Within PBE0-D3(BJ)//ωB97X-D3(BJ), the gas-phase dissociative electron attachment e⁻ + W(CO)5(PMe3) → W(CO)5⁻ + PMe3 (remark: not checked against measurements) is found to have a thermodynamic energy threshold E_thr at 0 K of 0.12 eV.
polar orthorhombic (Pca21) HfO2 with S on 6.25% of the anion sites (stress-free, Hf32O60S4 cell) was studied in HSE (remark: not checked against measurements), where its mean electronic dielectric constant equals 4.79.
the reaction SiH3CH3* → CH3* + SiH3* on Si-terminated NiSi2(111) precovered with 5.2 CH3 per nm² (1.15 nm² cell) was studied in RPBE//rev-vdW-DF2 (remark: the reactant is unbound in this method, so this means little), where its energy barrier for the surface reaction from the adsorbed initial state equals 2.31 eV.
The band of the Si-H stretch of SiH2 bonded to Cl and Ge (2 modes per cell) at the reacting site after the step SiH2Cl2(g) → SiH2Cl* + Cl* (at neighbouring atoms of two dimers in one row (bare Ge and bare Ge)) on Si(001)-(2×1):H surface (termination intact outside the sites involved) (2.4 nm² cell) was studied in r2SCAN+rVV10 (remark: not checked against measurements; the product may have lower forms), where its infrared intensity per cell for polarization perpendicular to the surface equals 20 km/mol.
The reaction P=O + H2 → P(H)-OH of one molecule with one P=O bond in PSG with a 1:8 P:Si atomic ratio (modeled as Si32P4O74) (at one 1.45 Å bond picked as typical, with the attacked P bonded to O at 1.45, O at 1.57, O at 1.57 and O at 1.58 Å, and the double bond's O to 1 P) was studied in transition-state theory on r2SCAN+rVV10 (remark: not checked against measurements; the glass is a bond-switching model; no tunnelling or back reaction), where its log10 of the pre-exponential factor in s⁻¹ at 25 °C, including the zero-point contribution equals 9.1, its lg k at 400 °C (rate constant k in s⁻¹, reactant molecule already beside the bond) equals -8.5, its log10 of the reaction rate per bond in s⁻¹ at 400 °C, in equilibrium with the gas at 1 bar equals -10.7, its log10 of the pre-exponential factor in s⁻¹ at 400 °C, including the zero-point contribution equals 9.1, its lg k at 900 °C (rate constant k in s⁻¹, reactant molecule already beside the bond) equals -1.1 and its log10 of the reaction rate per bond in s⁻¹ at 900 °C, in equilibrium with the gas at 1 bar equals -3.4.
Within r2SCAN ΔSCF on r2SCAN+rVV10 geometries, a surface W atom (bonded to O and 10 W, and to F of the adsorbate; 1.2 Å below the adsorbate-free surface's top heavy atom; one of 3 alike) beside reacted MoF6 (split into F5Mo (on O and W) and F (on W)) on W(110), with half a layer of O in threefold hollows (2×1) (coverage 0.88 per nm²) (remark: its lab check passed, but had no case like this; other products may be lower) is found to have a W 4f7/2 core-level binding energy (CLBE, Fermi-level reference, aligned to one measured peak) of 31.75 eV, an E_B(W 4f7/2) − E_B(substrate W 4f7/2) of 0.36 eV, an initial-state component of the W 4f7/2 binding energy shift with respect to the substrate line of 0.50 eV and a final-state contribution to the W 4f7/2 core-level shift relative to the substrate peak of -0.14 eV.
Within r2SCAN on HSE06 geometries, the carbon-chlorine pair (CO–ClO) in monoclinic zirconia in P2_1/c, no. 14 (charge -2, spin 1/2, on the O site with 4 Zr at a mean 2.21 Å and the O site with 3 Zr at a mean 2.09 Å, about C1 symmetry, nucleus: Zr with 7 O at 2.06 to 2.28 Å, 3.11 Å from the atom with the most spin) (remark: hardly checked against measurements for such a metal; the orbital term is left out, and may be large; the isotropic part lacks core polarization; in a test radical the isotropic part was over 25% off the all-electron value) is found to have a b(⁹¹Zr) (axial hf coupling, A∥ = a + 2b) of -6.79 MHz.
Within HISS, a carbon substitutional on lanthanum (CLa) in hexagonal lanthanum oxide in P-3m1, no. 164 (net spin 3 μB at charge +4 and 2 μB at charge +3, in a metastable form at charge +3) (remark: it has rearranged away from the named sites; the same atoms are lower as another defect; the spin is unsure; such values missed their lab check) is found to have a vertical emission energy for radiative capture of an electron by the defect in charge state +4 of 3.74 eV.